First-principles data

At the DFT (r2SCAN) level, orthorhombic MgIr3 (space group Imm2, #44) ((001) biaxial strain, ε = -0.75%) shows a longest Mg–X distance (X = first-shell neighbor) of 2.819 Å and an out-of-plane strain ε_⊥ for the (001) orientation of 0.579 %.